Calculated properties

crystal & symmetry & theory & saturation magnetization [T] & degree of spin polarisation at the Fermi energy [%] \\
\hline
Mg₂Co₅SnB₂ & No. 127 & DFT (r2SCAN) & 0.006 & -19 \\
Ti₄Mn₃Ga & No. 123 & DFT (r2SCAN) & 0.16 & -51 \\
CrFeZn2 & P4mm & DFT (r2SCAN) & 0.59 & -33 \\
Ba₂SrCu & No. 63 & r²SCAN+rVV10 & 0.020 & 39 \\